Compound; Space group; Case; Method; Remark; Result
Y2GeCl2; #164; two-dimensional (2D) nanosheet, 1-layer; HSE06+D3; -; "mean distance to the nearest neighbour 2.823 Å; height between the outermost atoms 6.340 Å; lattice constant a 4.062 Å"
Li4PtO4; I4/m; -; r2SCAN+rVV10; -; formation energy -1.56 eV per atom
(11-20) ZnPtSr surface; #187; 8.6 Å thick; optB88-vdW; doubtful; density of states within about 0.2 eV of the Fermi level 0.457 states/eV per atom
cubic indium germanate; -; indium-site strontium, site fraction 1/8; DFT-PBEsol; -; substitution energy -1.27 eV
LaY5Sb4As2; P1; -; MS-PBEl; doubtful: it includes the strain energy of another functional's geometry; energy of mixing from LaY5Sb6 and LaY5As6 in the C2/m structure 23.49 meV/atom
(100) NaBGeO4 surface; #82; 7.2 Å thick; mBEEF; doubtful: it includes the strain energy of another functional's geometry; surface energy 1.05 J/m²
(010) Ni3RhSi2 surface; #26; 20.7 Å thick; SevenNet-l3i5 (machine-learned potential); -; surface energy 1.84 J/m²
Hf3S2SeTe3; -; neutral selenium on the tellurium site in a sheet, 36-atom simulation cell; DFT-HSE06; doubtful; ionization potential 5.25 eV
(001) PdSrSi surface; #198; 9.7 Å thick; DFT-HSE06; doubtful: it includes the strain energy of another functional's geometry; surface energy 1.10 J/m²
TiTa3NbC5; Cm; neutral Ta vacancy (site 3 of 3), 30-atom cell, from the pure elements; PET-OMat-S (machine-learned potential); -; formation energy 4.40 eV
Ti5Ge2Si; #69; silicon-site indium, site fraction 1/4; DFT-r2SCAN; -; "lattice constant a 9.422 Å; lattice constant b 9.422 Å; lattice constant c 11.62 Å; mean distance from the doped site to its 10 nearest neighbours 2.867 Å; change in volume per atom 1.915 %"
Ta2Zr; #227; neutral hydrogen interstitial defect, 24-atom simulation cell; DFT-PBEsol; -; density of states within about 0.4 eV of the Fermi level 1.562 states/eV per atom
Sr2AuN; R-3m; -; vdW-DF2; doubtful: it includes the strain energy of another functional's geometry; formation energy -0.95 eV per atom
CuBa2F6; #64; neutral vacant fluorine site (3-fold site), 36-atom simulation cell; DFT-HSE06; -; "calculated gap between filled and empty levels 0.084 eV; net spin moment of the cell 3 μB; largest spin moment on one atom 0.806 μB"
Ta3InB2; P63/mmc; Hf substituting for Ta (3-fold site), 1 in 18; DFT-HSE06; -; density of states within about 0.4 eV of the Fermi level 0.221 states/eV per atom
perovskite strontium hafnium sulfide; -; strontium-site potassium, site fraction 1/8; r2SCAN+rVV10; -; "calculated widest gap near the Fermi level 1.784 eV; calculated gap between filled and empty levels 0.000 eV"
Ga3Zn3V; #166; zinc-site aluminum, site fraction 1/12; DFT-HSE06; -; density of states within about 0.4 eV of the Fermi level 0.259 states/eV per atom
(100) CrMn2GeN surface; #140; 7.8 Å thick; DFT-HSE06; doubtful; work function 3.28 eV
(001) B1 sodium chloride surface; -; 5.6 Å thick; DFT-r2SCAN; doubtful; "mean distance to the nearest neighbour 2.752 Å; shortest distance between two atoms 2.752 Å"
(010) Al2GaCa2 surface; #12; 4.5 Å thick; DFT-r2SCAN; -; work function 3.16 eV
Bi2AuY; #123; neutral gold on the bismuth site, 32-atom supercell, elemental reference states; vdW-DF-cx; doubtful: it includes the strain energy of another functional's geometry; formation energy 0.15 eV
A15 IrTi3; -; titanium-site cobalt, site fraction 1/24; DFT-HSE06; -; density of states within about 0.4 eV of the Fermi level 0.763 states/eV per atom
(001) PtCaBa surface; #129; 16.1 Å thick; DFT-r2SCAN; -; work function 2.55 eV
Pt3CoCa2Si4; #115; -; DFT-r2SCAN; -; "lattice constant a 4.111 Å; lattice constant c 9.960 Å"
Y2IrNi3; R-3m; -; MS-PBEl; -; density of states within about 0.4 eV of the Fermi level 0.806 states/eV per atom
(001) AlCoTi surface; #63; 10.0 Å thick; DFT (LDA); doubtful: it includes the strain energy of another functional's geometry; surface energy 2.38 J/m²
Fe2Ir5Rh5; P-1; neutral Ir vacancy (next to 3 Fe, 3 Ir and 6 Rh), 36-atom cell; DFT-PBEsol; not the ground state; "mean outward shift of the defect site's first shell of neighbours -0.019 Å; largest shift of a host atom 0.080 Å"
AlSc3O; #221; aluminum-site germanium, site fraction 1/8; PET-MAD-S 1.6 (machine-learned potential); -; substitution energy -0.37 eV
(10-10) PdRh2Mg6 surface; #164; 7.8 Å thick; DFT-r2SCAN; -; density of states within about 0.2 eV of the Fermi level 0.393 states/eV per atom
FeB (iron monoboride); #63; iron-site nickel, site fraction 1/12; MS0; doubtful: it includes the strain energy of another functional's geometry; substitution energy 0.25 eV
Cu6Mg6Ca; #12; copper-site zinc (site 2 of 2), site fraction 1/12; DFT-HSE06; -; density of states within about 0.4 eV of the Fermi level 0.330 states/eV per atom
ScCu2O4; C2/c; Mg substituting for Sc, 1 in 4; r2SCAN+D3(BJ)-ATM; doubtful: the cells may differ in a second way, such as a distortion that only some of them made, so their differences needn't come from the stated change; density of states within about 0.4 eV of the Fermi level 0.244 states/eV per atom